beta-hafnium molybdate (No. 15), -2% isotropic strain within the (001) plane | PET-MAD-S 1.6 (machine-learned potential) | softest optical mode frequency at q = 0 (negative if unstable) 66.72 cm-1
orthorhombic RuB₂ (ruthenium diboride) (No. 59), -1% isotropic strain within the (100) plane | DFT-PBEsol | softest optical mode frequency at q = 0 (negative if unstable) 137.2 cm-1
orthorhombic PbHg₄Se₅ (lead mercury selenide) (No. 44) | MACE-MPA-0 (machine-learned potential) | softest optical mode frequency at q = 0 (negative if unstable) 13.47 cm-1
monoclinic Ta-Nb-Pt compound Ta₂Nb₂Pt (No. 8), uniaxial [010] strain of +2.4% | SevenNet-l3i5 (machine-learned potential) | softest optical mode frequency at q = 0 (negative if unstable) 85.27 cm-1
SiO2 (I-42d) | DFT-PBEsol | softest optical mode frequency at q = 0 (negative if unstable) 130.7 cm-1 | average ε_∞ 2.238 | mean long-wavelength refractive index 1.496 | linear birefringence (e-ray index minus o-ray index) 0.004; vs experimental value: SiO2 (amorphous): electronic permittivity = 2.13, refractive index = 1.45 (infrared); SiO2 (quartz, P3121): size of the birefringence = 0.0091 (single crystal, at 600 nm)
rhombohedral Al₄P₃As (No. 166) | DFT-PBEsol | softest optical mode frequency at q = 0 (negative if unstable) 89.91 cm-1
orthorhombic In₄GaSb₅ (indium gallium antimonide) (No. 44), +1.2% isotropic strain within the (001) plane | PET-OMAD-S (machine-learned potential) | softest optical mode frequency at q = 0 (negative if unstable) 35.74 cm-1
rhombohedral Ga₃Al₂P₂Sb₃ (No. 160), constrained to the Ga₃Al₂As₂Sb₃ lattice | SevenNet-0 (machine-learned potential) | softest optical mode frequency at q = 0 (negative if unstable) 34.46 cm-1
trigonal TaWMo₂S₈ (tantalum tungsten molybdenum sulfide) (No. 156), +1.5% isotropic strain within the (0001) plane | GFN1-xTB (tight binding) (remark: doubtful: it relaxed to a cell whose proportions differ from the given one's by over 8%) | softest optical mode frequency at q = 0 (negative if unstable) 13.27 cm-1
tetragonal K₃Zn₂F₇ (potassium zinc fluoride) (No. 139), +0.8% isotropic strain within the (100) plane | DFT-r2SCAN | softest optical mode frequency at q = 0 (negative if unstable) 64.76 cm-1 | average ε_∞ 2.158 | mean long-wavelength refractive index 1.469
rhombohedral Cd₂Zn₃S₂Te₃ (No. 160), at p = 1 GPa | DFT-r2SCAN | softest optical mode frequency at q = 0 (negative if unstable) 24.18 cm-1
cubic Ta-Cr-Mn compound TaCr₂Mn (No. 216) | DFT-HSE06 | softest optical mode frequency at q = 0 (negative if unstable) 208.9 cm-1
LiAgIn2S4 (I-4) | DFT-r2SCAN | softest optical mode frequency at q = 0 (negative if unstable) 52.21 cm-1
orthorhombic MgLu₂O₄ (magnesium lutetium oxide) (No. 74) | DFT-PBEsol | softest optical mode frequency at q = 0 (negative if unstable) 84.77 cm-1 | average ε_∞ 3.966 | average lattice thermal conductivity at room temperature 8.792 W/mK | average lattice thermal conductivity of the isotopically pure crystal at room temperature 8.805 W/mK | mean long-wavelength refractive index 1.992
cubic Be₃CdTe₄ (beryllium cadmium telluride) (No. 215), constrained to the Be₃ZnTe₄ lattice | DFT-PBEsol | softest optical mode frequency at q = 0 (negative if unstable) 58.89 cm-1
tetragonal Mn₄Pd₄Ge (manganese palladium germanide) (No. 139) | DFT-PBEsol (remark: not the ground state) | softest optical mode frequency at q = 0 (negative if unstable) 102.3 cm-1